Within r²SCAN, Al32N [P-43m] (no spin) is found to have a density of 2.79 g/cm³, a cohesive energy of 3.66 eV/atom and a states at Fermi level of 0.335 per eV per atom. Within r²SCAN0, Ca2BNF12 [R-3m] (no spin) is found to have a density of 2.42 g/cm³. Ba3SnN [P63/mmc] was studied in r²SCAN, where its density equals 5.22 g/cm³, its energy above competing phases equals 12 meV/atom, its cohesive energy equals 3.57 eV/atom and its states at Fermi level equals 0.63 per eV per atom. rock-salt MgS [Fm-3m] was studied in GGA-PBEsol, where its density equals 2.69 g/cm³ and its energy above competing phases equals -748 meV/atom. As measured, it has a density of 2.68 g/cm³ (pycnometry). Within r²SCAN, InSbSe [Pm] is found to have a density of 4.99 g/cm³, an energy above competing phases of 8 meV/atom and a cohesive energy of 2.93 eV/atom. Nb36CrSi23 [Pmm2] was studied in GGA-PBEsol, where its density equals 7.17 g/cm³, its energy above competing phases equals 52 meV/atom and its states at Fermi level equals 0.61 per eV per atom. Ba2GaTe4 [P21/c] was studied in r²SCAN+rVV10, where its density equals 5.47 g/cm³, its energy above competing phases equals 13 meV/atom and its cohesive energy equals 3.86 eV/atom. Within r²SCAN+rVV10, AgZnGaTe3 [I-42d] is found to have a density of 5.88 g/cm³, an energy above competing phases of 10 meV/atom and a cohesive energy of 2.94 eV/atom. O3-NaScO2 [R-3m] was studied in r²SCAN, where its density equals 3.57 g/cm³, its energy above competing phases equals -195 meV/atom and its cohesive energy equals 5.81 eV/atom. Within r²SCAN, Sr2Rh3 [Cmce] is found to have a density of 7.16 g/cm³, an energy above competing phases of 8 meV/atom, a cohesive energy of 4.24 eV/atom and a states at Fermi level of 0.66 per eV per atom. Within r²SCAN+rVV10, wurtzite-stannite Ag2HgSnS4 is found to have a density of 5.67 g/cm³, an energy above competing phases of 17 meV/atom and a cohesive energy of 3.15 eV/atom. In the lab, Ag2HgSnS4 (orthorhombic) shows a density of 5.774 g/cm³ (calculated from lattice parameters, X-ray). IrZn3 [I4/mmm] was studied in r²SCAN, where its density equals 11.87 g/cm³, its energy above competing phases equals 13 meV/atom, its cohesive energy equals 3.15 eV/atom and its states at Fermi level equals 0.31 per eV per atom. RhCuGa2 [Fm-3m] was studied in r²SCAN, where its density equals 9.46 g/cm³, its energy above competing phases equals 146 meV/atom, its cohesive energy equals 4.08 eV/atom and its states at Fermi level equals 0.37 per eV per atom. Hf4ZrMnSb2 [I4/mcm] was studied in r²SCAN, where its density equals 11.00 g/cm³, its energy above competing phases equals 11 meV/atom, its cohesive energy equals 5.42 eV/atom and its states at Fermi level equals 0.70 per eV per atom. In8(AsClF5)(AsF6)7 [P1] was studied in r²SCAN, where its density equals 4.09 g/cm³, its energy above competing phases equals 291 meV/atom and its cohesive energy equals 3.51 eV/atom. SrNd2O4 [Pnma] was studied in r²SCAN, where its density equals 6.56 g/cm³ and its energy above competing phases equals 25 meV/atom. LTT La2CoO4 was studied in r²SCAN, where its density equals 6.89 g/cm³, its energy above competing phases equals 28 meV/atom and its cohesive energy equals 6.37 eV/atom. Within r²SCAN+U, Ba4MnTiO8 [Cmmm] is found to have a density of 6.19 g/cm³ and an energy above competing phases of 8 meV/atom. BiSbTe3 [R3m] was studied in rev-vdW-DF2, where its density equals 7.01 g/cm³ and its energy above competing phases equals 1 meV/atom. sphalerite (zinc sulfide) was studied in r²SCAN+rVV10, where its density equals 4.18 g/cm³, its energy above competing phases equals -571 meV/atom and its cohesive energy equals 3.35 eV/atom. Measurements on it find a density of 4.09 g/cm³ (sphalerite) and a cohesive energy of 609 kJ/mol (zinc blende). Within r²SCAN, Ti2WSi2 [P4/mbm] is found to have a density of 7.60 g/cm³, an energy above competing phases of -38 meV/atom, a cohesive energy of 6.03 eV/atom and a states at Fermi level of 0.31 per eV per atom. Within r²SCAN, Be36Ge(CN2)35N2 [I-42m] is found to have a density of 2.20 g/cm³, an energy above competing phases of 89 meV/atom and a cohesive energy of 5.72 eV/atom. Within r²SCAN, B-Nb2O5 [C2/c] is found to have a density of 5.22 g/cm³, an energy above competing phases of -75 meV/atom and a cohesive energy of 6.73 eV/atom. As measured, it has a density of 5.29 g/cm³ (B, X-ray). As measured, Nb2O5 (phase not stated) has a cohesive energy of 6.79 eV per atom. Within r²SCAN, MgCoNi [Amm2] is found to have a density of 6.05 g/cm³, an energy above competing phases of 26 meV/atom, a cohesive energy of 3.75 eV/atom and a states at Fermi level of 0.62 per eV per atom. Bi2SnTe4 [R-3m] was studied in vdW-DF-cx, where its density equals 7.48 g/cm³ and its energy above competing phases equals 0 meV/atom. In the lab, it shows a density of 7.49 g/cm³ (trigonal, calculated from lattice parameters). Within r²SCAN+rVV10, GdAsTe [Pnma] is found to have a density of 7.79 g/cm³, an energy above competing phases of -75 meV/atom and a cohesive energy of 4.67 eV/atom. Sr2Pd3In [R-3m] was studied in r²SCAN+rVV10, where its density equals 7.83 g/cm³, its energy above competing phases equals 12 meV/atom, its cohesive energy equals 3.99 eV/atom and its states at Fermi level equals 0.43 per eV per atom. MgPt2Al [Fm-3m] was studied in r²SCAN, where its density equals 12.37 g/cm³, its energy above competing phases equals 54 meV/atom, its cohesive energy equals 5.14 eV/atom and its states at Fermi level equals 0.37 per eV per atom. Within r²SCAN+rVV10, YVB4 [Pbam] is found to have a density of 5.09 g/cm³, an energy above competing phases of -22 meV/atom, a cohesive energy of 6.53 eV/atom and a states at Fermi level of 0.17 per eV per atom. ScHf5N4 [C2/m] was studied in GGA-PBEsol, where its density equals 12.12 g/cm³, its energy above competing phases equals 58 meV/atom and its states at Fermi level equals 0.41 per eV per atom. Within r²SCAN, TaWB [C2/m] (no spin) is found to have a density of 16.17 g/cm³, a cohesive energy of 7.83 eV/atom and a states at Fermi level of 0.265 per eV per atom. Within r²SCAN+rVV10, Ag2BeSnTe4 [I-42m] is found to have a density of 5.95 g/cm³, an energy above competing phases of 59 meV/atom and a cohesive energy of 3.14 eV/atom.